{"formula": "Ag3Hg2In3Te8 (silver mercury indium telluride)", "sg": "P-4", "xc": "DFT-r2SCAN", "density [g/cm³]": 6.30, "energy above competing phases [meV/atom]": 2, "cohesive energy [eV/atom]": 2.51}
{"formula": "YMgCd", "sg": "P-62m", "xc": "DFT-r2SCAN", "net magnetic moment [μB/atom]": 0.0}
{"formula": "Al6Ge5 (aluminum germanide)", "sg": "R-3c", "xc": "HSE06 with spin-orbit coupling where it matters, over all directions", "mean electron effective mass [m_e]": 0.25}
{"formula": "Ca3Ta2O8 (calcium tantalum oxide)", "sg": "I41/a", "xc": "DFT-r2SCAN", "density [g/cm³]": 5.93, "energy above competing phases [meV/atom]": 25, "cohesive energy [eV/atom]": 6.76}
{"formula": "sodium sulfite", "sg": "P-3", "xc": "r²SCAN+U+rVV10", "bulk modulus [GPa]": 50}
{"formula": "Ge1 Sc1 Te4", "sg": "Cmc21", "xc": "Boltzmann equation in r²SCAN+rVV10", "remark": "relaxed again to a volume 10% larger than its try's", "share of the lattice thermal conductivity that is tunnelling between modes at 300 K by the Boltzmann equation in r2SCAN [%]": 3.24, "mean width of the phonons, as a share of their frequency, in r2SCAN with dispersion forces at 300 K [%]": 1.7}
{"formula": "(331) Ga8 P7 Sb1 surface", "sg": "F-43m", "xc": "DFT-r2SCAN", "remark": "may be polar", "surface energy [J/m2]": 1.0}
{"formula": "Cd2SeS", "sg": "P3m1", "xc": "DD-r²SCANH with spin-orbit coupling", "calculated band gap [eV]": 2.1}
{"formula": "FeCo2B", "sg": "Pnma", "case": "(001) surface", "xc": "DFT-r2SCAN", "surface energy [J/m2]": 2.7}
{"formula": "LiPd6Te (lithium palladium telluride)", "sg": "I4/mmm", "xc": "DFT-r2SCAN", "shear modulus [GPa]": 39, "Young's modulus [GPa]": 107}
{"formula": "(111) FeSi-type ruthenium monosilicide surface", "xc": "DFT-r2SCAN", "remark": "may be polar", "surface energy [J/m2]": 2.5}
{"formula": "stannite Cu2ZnSiTe4", "xc": "r²SCAN+rVV10", "lattice thermal conductivity in its best direction at 300 K by the Boltzmann equation in r2SCAN [W/(m K)]": 9.93}